First-principles data

Pt<sub>2</sub>TcO<sub>6</sub> in P-31m by DFT-r2SCAN -> energy gain ΔE of the spin-spiral (SS) state vs. the lowest collinear state 0.2 meV per magnetic atom